DFT results

At the harmonic transition-state theory on optB88-vdW//rev-vdW-DF2 level, the reaction N2H4* → 2 NH2* on Ru(10-15) precovered with 2.4 Me-amd per nm² (1.69 nm² cell, Me-amd: N,N'-dimethylacetamidinate) (remark: the same calculation in rev-vdW-DF2 missed its lab check on clean surfaces' barriers; any barrier to entering the layer is left out) shows a log10 of the reaction probability per collision from the gas (300 °C, if the layer doesn't block it) of 0.0. At the DD-PBE0 on HSE06 geometries level, the Ge_Si–K_i complex in alpha-quartz SiO2 (space group #154) (charge 0, spin 1/2, about C1 symmetry, nucleus: O with 2 Si at 1.60 to 1.63 Å, 4.32 Å from the atom with the most spin) (remark: this charge is never the stable one) shows an isotropic ¹⁷O hyperfine coupling a of -4.84 MHz, an axial ¹⁷O hyperfine coupling b (A∥ = a + 2b) of -1.61 MHz, a quadrupole coupling eQVzz/h of ¹⁷O of -5.04 MHz and a net spin on the atom (in its Voronoi cell) of 0.009 electrons. According to HSE06, v_Ti in rutile TiO2 (space group #136) (net spin 0 μB at charge -2 and 1 μB at charge -3, in a metastable form at charge -3) (remark: one charge is never the lowest (negative U); an unsure charge correction; depends on the cell's size; from an extrapolated curve; such barriers missed their lab check, and real ones can be far lower) has a classical capture barrier from the configuration-coordinate curves (electron capture at charge -2) of 0.08 eV and a Marcus capture barrier (electron capture at charge -2) of 0.08 eV. At the r2SCAN+rVV10 level, a supported In_4 cluster on bare RuAl(110) (lowest form found, unreacted with the surface) (remark: this method missed its lab check; a larger cell may hold a lower, longer shape; the program warned about an electronic state; the slab's magnetism may be an artefact) shows a binding energy per atom against isolated adatoms (positive if bound) of -0.04 eV, an energy to detach one atom as an isolated adatom of -0.29 eV, a binding energy per atom against free atoms (positive if bound) of 3.48 eV and an energy to split into adsorbed clusters of 2 and 2 atoms of -0.30 eV. According to r2SCAN+rVV10, Nb3 cluster adsorbed on the clean (-111) surface of monoclinic HfO2 (lowest heaped or upright form) (remark: the heaped form may be barely stable, or a saddle) has a shortest Nb-Nb distance within the cluster of 2.19 Å, a shortest distance to a surface O atom of 2.01 Å, a net Bader charge on the cluster of 0.68 e, a net Hirshfeld spin moment on the cluster of 0.6 μB and an adhesion energy against the free cluster frozen in this shape (positive if bound) of 4.58 eV. According to HSE06 on r2SCAN geometries, an In atom (bonded to 5 O; to 6 O without the defect; 2.18 Å from the defect) at an O vacancy with one H 2.8 Å away (charge -1; as H on metal; the missing O was bonded to 2 In and 2 Ga; the metals nearest to the vacant site are In at 1.8 Å, Ga at 1.9 Å, In at 2.2 Å, Ga at 2.5 Å and Ga at 3.6 Å) in a-InGaO (In:Ga = 2:1) (remark: such values missed their lab check, which had only other elements; a learned potential made the glass; metals trap two of the electrons, and in HSE06 such forms are almost never as stable as charge +1; includes a lasting rearrangement of the glass; the sign means little, as η is near 1) has a quadrupole coupling C_Q of ¹¹⁵In of -191 MHz. According to PBEsol on HSE06 geometries, W_Ga in ZB GaAs (charge +1, spin 1, about Td symmetry, nucleus: As with 4 Ga at 2.45 to 2.46 Å, 4.72 Å from the atom with the most spin, mean of 12 alike) has a quadrupole coupling eQVzz/h of ⁷⁵As of -3.12 MHz and a net spin on the atom (in its Voronoi cell) of 0.006 electrons. According to ωB97X-D3(BJ), the reactant complex of the gas-phase protolysis Hf(N(CH3)2)4 + N2H4 → Hf(N(CH3)2)3(NH2NH) + HN(CH3)2 (singlet) has a Hf-N distance (bond that the reaction breaks) of 2.08 Å, a Hf-N Mayer bond order (bond that the reaction breaks) of 0.94, a H-N distance (bond that the reaction breaks) of 1.02 Å, a H-N Mayer bond order (bond that the reaction breaks) of 0.98, a Hf-N distance (bond that the reaction forms) of 2.52 Å and a Hf-N Mayer bond order (bond that the reaction forms) of 0.31. According to HSE06 on r2SCAN geometries, an O atom (bonded to 1 In and 3 Zn at 1.91 to 2.10 Å) in amorphous In-Ga-Zn oxide (In:Ga:Zn = 1:1:4) (defect-free, quenched sample 6) (remark: such values missed their lab check; a learned potential made the glass) has a quadrupole coupling C_Q of ¹⁷O of 3.67 MHz. According to HSE06-D3(BJ)//r2SCAN+rVV10 with a ωB97M-V cluster correction, the etch step (*Ge)3GeBr + H(g) → (*Ge)2GeHBr + *Ge• (H• breaking the Ge-Ge back bond) on Ge(111), with one Br on each top Ge atom (1.25 nm² cell) (remark: r2SCAN+rVV10 missed its lab check on barriers; a lower path may exist; for an etchant aimed at that atom, though a free one may go elsewhere; semilocal DFT tends to lower or remove radicals' barriers; the saddle may be that of another motion) has an activation barrier (from the adsorbed state) of 0.30 eV, a transition-state energy (relative to the separated reactants) of 0.30 eV and an overall barrier (largest rise from any state to a later one) of 0.30 eV. According to RPBE, a lone In ad-atom on Au(100) (remark: the same calculation in r2SCAN+rVV10 missed its lab check on metal adatoms) has an adsorption energy from the free atom (negative if bound) of -2.619 eV. According to HSE06 (partly with r2SCAN force constants) + T-matrix and Boltzmann transport, Gd on In's site in ZnInGaO4 (space group R3m) (ordered model, neutral, 1e20 defects/cm³, averaged over directions) (remark: the same calculation in r2SCAN missed its lab check; the real, disordered material conducts heat much less well) has a lattice thermal conductivity at 200 K of 37.1 W/(m K), a lattice thermal conductivity at 400 K of 15.9 W/(m K) and a lattice thermal conductivity at 600 K of 10.2 W/(m K).